Computed values

PBEsol+DMFT predicts that tetragonal Sr2Ag2MnO2Se2 (I4/mmm) has a largest paramagnetic-state d-shell local moment at long times of 4.679 Bohr magnetons and a maximum short-time (τ = 0) d-shell moment of 4.710 Bohr magnetons.